DFT results

| Formula | Space group | System | Method | Remark | Result |
|---|---|---|---|---|---|
| gaseous Ru(Me-amd) | - | name: (N,N'-dimethylacetamidinato)ruthenium | ωB97X-D3(BJ) | a ground state's spin is unsure | zero-point energy correction 3.560 eV |
| m-hafnium oxide | - | substitutional As impurity at the O site, charge +2, spin 1/2, on the O site with 3 Hf at a mean 2.08 Å, about C1 symmetry, nucleus: O with 4 Hf at 2.13 to 2.28 Å, 2.79 Å from the atom with the most spin | r2SCAN on HSE06 geometries | this charge is never the stable one; in a test radical the isotropic part was over 25% off the all-electron value | isotropic hyperfine parameter a for ¹⁷O -22.1 MHz; anisotropic ¹⁷O hyperfine coupling constant b (A∥ = a + 2b) -6.45 MHz |
| low quartz (silica) | - | substitutional Bi impurity at the Si site, net spin 0 μB at charge +1 and 1 μB at charge 0 | DFT-HSE06 | - | E(+/0) - E_VBM 2.16 eV; donor ionization energy (+/0) 5.67 eV |
| reactant complex of the gas-phase ligand exchange Ru(C2H5)Cp(CO)2 + Al(CH3)2Cl → RuCpCl(CO)2 + Al(C2H5)(CH3)2 | - | singlet | ωB97X-D3(BJ) | - | ruthenium–carbon distance for the bond that the reaction cleaves 2.14 angstrom; Ru–C Mayer BO (bond cleaved in the reaction) 0.89; aluminum–chlorine distance for the bond that the reaction cleaves 2.16 angstrom; Al–Cl Mayer BO (bond cleaved in the reaction) 1.00; distance between the Ru and Cl atoms that become bonded in the reaction 4.28 angstrom; Mayer bond order (MBO) of the Ru–Cl bond created during the reaction 0.00 |
| GaPt2 | No. 51 | r2SCAN structure, axes b < c < a | HSE06 + Boltzmann transport with a constant mean free path | the same calculation in r2SCAN missed its lab check | initial slope dρ_H/dB of the ordinary Hall resistivity for B ∥ a at 295 K (negative if electron-like) -12.9 ×10⁻¹⁰ m³/C; ordinary RH at 295 K (H ∥ b, low-field limit, negative if electron-like) -25.5 ×10⁻¹⁰ m³/C; ordinary weak-field Hall coefficient at 295 K with the field along the c axis (negative for electron-like carriers) 11.6 ×10⁻¹⁰ m³/C; direction-averaged ordinary low-field Hall coefficient RH at 295 K (negative for electrons) -8.95 ×10⁻¹⁰ m³/C |
| the gas-phase dissociation MnO2F → MnO2 + F | - | - | B2GP-PLYP-D3(BJ)//ωB97X-D3(BJ) | not checked against measurements; a ground state's spin is unsure; spin-contaminated | bond dissociation energy D_0 4.75 eV |
| Nb7B6C3 | No. 65 | r2SCAN structure, axes a < c < b | HSE06 + Boltzmann transport with a constant relaxation time | the same calculation in r2SCAN missed its lab check on Hall coefficients for a constant mean free path; so anisotropic that a polycrystal's value can lie far from the mean | initial slope dρ_H/dB of the ordinary Hall resistivity for B ∥ a at 295 K (negative if electron-like) -10.6 ×10⁻¹⁰ m³/C; ordinary RH at 295 K (H ∥ b, low-field limit, negative if electron-like) -9.18 ×10⁻¹⁰ m³/C; ordinary weak-field Hall coefficient at 295 K with the field along the c axis (negative for electron-like carriers) -5.73 ×10⁻¹⁰ m³/C; direction-averaged ordinary low-field Hall coefficient RH at 295 K (negative for electrons) -8.51 ×10⁻¹⁰ m³/C |
| Rh | Fm-3m | free-standing 1.76 nm thick (111) film, 8 atomic layers, with 8 O atoms/nm² adsorbed in an ordered layer on the top face | RPBE on rescaled r2SCAN geometries | this method missed its lab check on elements' work functions | WF (avg. of top and bottom faces) 5.44 eV |
| product complex (PC) for the ligand exchange RhCl(PF3)2(g) + Al(CH3)3(g) → Rh(CH3)(PF3)2(g) + Al(CH3)2Cl(g) | - | singlet | ωB97M-V//ωB97X-D3(BJ) | not checked against measurements | enthalpy at 298 K with respect to the infinitely separated reactants -184.4 kJ mol⁻¹ |
| amorphous SiO2 between Mo(110) electrodes with 1.8 more O per nm² | - | Mo atom (bonded to 1 O at 2.16 Å and 8 Mo at 2.56 to 3.14 Å; in the electrode's outer plane) in a stack | PBEsol ΔSCF on r2SCAN geometries | atoms' shifts narrowly missed their lab check; one small model of the interface; the stack has a lower, rebuilt form | binding energy of the molybdenum 3d5/2 core level from the Fermi energy, calibrated using one experimental line 227.96 eV; Mo 3d CLS vs. mean BE inside the electrode -0.16 eV; ΔEB(Mo 3d, initial state) relative to the electrode interior mean -0.02 eV; final-state (screening) contribution to the Mo 3d binding-energy shift, referenced to the electrode-interior average -0.14 eV |
| amorphous Si3N4 with 4.3 NH2 and 4.3 NH per nm², carrying the product of Mo(C6H6)2 → Mo(C6H6)* + C6H6 | - | H2 adsorbed, 1.16 nm² cell, gas at 10 Pa | transition-state theory on r2SCAN+rVV10 | not checked against measurements; includes a rearrangement of the surface; one patch of a glass that a learned potential made; the adsorbed molecule has a nearly broken bond; the precursor's own reaction is doubtful; the slab has a lower form | log10 θ_mol,eq (fractional, non-reactive) at 250 °C -9.2 |
| bare Ir(111) | - | reaction Ru(EtCp)2 → C14H17Ru* + H* (dissociative adsorption), 1.02 nm² cell | rev-vdW-DF2//r2SCAN+rVV10 | not checked against measurements; other bonds change too | product energy referenced to the separated reactants -0.78 eV |
| pair of neutral Ga and Te atoms in vacuum | - | lowest electronic state found, relative to the separate atoms | scalar-relativistic PBE0 | not checked against measurements | pair interaction energy at an interatomic distance of 1.4 Å 28.82 eV; pair interaction energy at an interatomic distance of 1.5 Å 18.05 eV; pair interaction energy at an interatomic distance of 1.6 Å 10.77 eV; pair interaction energy at an interatomic distance of 1.8 Å 2.491 eV; pair interaction energy at an interatomic distance of 2 Å -1.145 eV; pair interaction energy at an interatomic distance of 2.2 Å -2.518 eV |
| indium zinc oxide (amorphous, 1 In per 3 Zn) | - | Zn atom (bonded to 4 O at 1.91 to 2.08 Å), defect-free, quenched sample 3 | HSE06 on r2SCAN geometries | such values missed their lab check; a learned potential made the glass | ⁶⁷Zn NQCC (C_Q) 21.7 MHz |
| Ga2O3 in the amorphous phase | - | O atom (of those within 4 Å) whose 1s level changes most at an O vacancy holding one H (charge +1) | LAK ΔSCF on r2SCAN geometries | not checked against measurements; a learned potential made the glass; without the cell's charged background, about 0.2 eV higher per unit of positive charge; some sites include a lasting rearrangement of the glass | avg. ΔBE(O 1s) (12 sites, vs. mean O BE of the defect-free film) 0.40 eV; minimum ΔEB(O 1s) over 12 sites, referenced to the mean for O in the defect-free film -1.02 eV; O 1s chemical shift with respect to the average O 1s binding energy in the defect-free film, highest of 12 sites 1.20 eV |
| ruthenium aluminide | No. 221 | interstitial F atom, most stable site, F next to 2 Al and 2 Ru, F taken from HF with release of H2 | RPBE on rescaled r2SCAN geometries | not checked against measurements | heat of solution without zero-point correction 4.05 eV; solution energy E_sol with r²SCAN ZPE 4.00 eV |
| the gas-phase dissociation TaH5 → TaH4 + H | - | - | B2GP-PLYP-D3(BJ)//ωB97X-D3(BJ) | not checked against measurements | bond dissociation energy D_0 2.61 eV |
| *CoH(PF3)2 → *CoH(PF3) + *PF3 on the Si-terminated (111) facet of CoSi2 | - | - | RPBE//rev-vdW-DF2 | - | transition-state energy relative to the adsorbed reactant 0.63 eV |
| (31-42) twin boundary in hexagonal close-packed zirconium | - | - | LAK + Landauer transport | the same calculation in r2SCAN missed its lab check; may depend on the cell's size | specific resistance (resistance × area) 3.26 fΩ m²; ⟨R⟩, average electron reflection probability 60.8 %; G/A (Landauer) 0.1869 ×10¹⁵ S/m² |
| substitutional Pt at the Ni site 4.0 Å below the Ni/Si-terminated NiSi(111) surface | - | axes b < a < c | rev-vdW-DF2 | this method missed its lab check on pure metals | Pt-on-Ni substitutional formation energy E_form with chemical potentials from the elemental solids (Ni ferromagnetic) -0.16 eV |
| InGaZnO4 in the amorphous phase | - | Zn atom (bonded to 4 O; 3.81 Å from the defect) at an O vacancy holding one H (charge +1; as H on metal; the missing O was bonded to 1 In and 3 Ga; nearest metals Ga at 2.0 Å, Ga at 2.3 Å, Ga at 2.4 Å, In at 2.5 Å and Ga at 3.7 Å) | HSE06 on r2SCAN geometries | such values missed their lab check; a learned potential made the glass | ⁶⁷Zn NQCC (C_Q) -22.8 MHz |
| the gas-phase ion-pair formation e⁻ + SiF2(NCO) → SiF(NCO)⁺ + F⁻ + e⁻ | - | - | B2GP-PLYP-D3(BJ)//ωB97X-D3(BJ) | not checked against measurements | thermochemical threshold at 0 K 11.01 eV |
| the gas-phase dissociative ionization e⁻ + MoF3Cl → MoF3 + Cl⁺ + 2 e⁻ | - | - | ωB97M-V//ωB97X-D3(BJ) | not checked against measurements | thermochemical threshold at 0 K 16.24 eV |
| gaseous Co(CO) | - | name: carbonylcobalt | binary-encounter-Bethe (BEB) theory on Hartree-Fock orbitals with an ωB97M-V threshold | not checked against measurements; Hartree-Fock's electronic state may differ from DFT's; spin-contaminated | total electron-impact ionization cross section at 50 eV 5.53 Å²; total electron-impact ionization cross section at 70 eV 5.90 Å²; total electron-impact ionization cross section at 100 eV 5.94 Å²; total electron-impact ionization cross section at 200 eV 5.20 Å²; total electron-impact ionization cross section at 500 eV 3.45 Å²; total electron-impact ionization cross section at 1000 eV 2.22 Å² |